Computed values

Compound & Symmetry & Theory & Remark & Mixing enthalpy with respect to Imm2 Hf2S2TeSe and Imm2 Mo2S2TeSe [meV atom⁻¹] \\
\hline
orthorhombic HfMoS2TeSe & No. 44 & MS1 & doubtful: it includes the strain energy of another functional's geometry & 106.4 \\